{"compound": "Σ19(331) grain boundary in Rh with substitutional F at the loose site", "method": "LDA (Quantum ESPRESSO, on a learned potential's structure)", "segregation energy per defect [eV]": -2.53, "γGB [J/m²]": -1.12}
{"compound": "Ru (10-13) grain boundary", "method": "LDA (VASP, on a learned potential's structure, mesh ang: 45)", "γGB [J/m²]": 0.848}
{"compound": "CF2 inserting at F2Si in an F-capped Si2O2 ring", "method": "MP2 (PySCF)", "activation barrier [eV]": 0.017, "net energy change on reaction [eV]": -1.849}
{"compound": "S dopant occupying Si site 6 in the amorphous Ti₀.₅₀Si₀.₅₀ contact film on Si (wide sample 3, neighboring atoms: 7 Ti and 2 Si)", "method": "DFT-r2SCAN", "extra volume due to the impurity atom [Å3]": 2.87, "energy retained once the dopant has been removed [eV]": 0.0016, "absolute value of the volume change that persists after the dopant is removed [Å3]": 0.074}
{"compound": "O_ads on Os(0001) (O₂ dose 1000 L, dosing temperature 250 K)", "method": "the mean of r²SCAN and BEEF-vdW", "Ead of the most recently adsorbed O atoms [eV]": -1.77, "⟨E_ads(O)⟩ [eV]": -2.13}
{"compound": "O/Rh(111) at +2.5% strain", "method": "PET-MAD (a learned potential)", "adsorption energy E_ads of O at 1/4 monolayer [eV]": -3.14, "adsorption energy of oxygen on increasing the coverage from 1/4 to 1/2 ML [eV]": -2.57, "E_ads(O) from 1/2 to 1 ML [eV]": -1.68, "ω⊥ of adsorbed O at θ = 1/4 ML [cm⁻¹]": 485}
{"compound": "a-Ti₀.₅₀Si₀.₅₀/Si interface model 14 with Al_Si in plane 2 (site 1, 4 Si in the first shell)", "method": "HSE06 with spin–orbit coupling", "segregation energy with respect to a bulk site [eV]": -1.18, "ΔΦBn [eV]": 0.202}
{"compound": "P hopping along Si³⁺-O-Ge(for Si⁴⁺) at a rough Si(001)/SiO2 interface (across 28: Si-O-Si 163°) with charge +1", "method": "PET-MAD (a learned potential)", "E_form vs. the atom in crystalline Si and a host of equal charge [eV]": 4.02, "energy difference for the hop (final minus initial) [eV]": -0.414}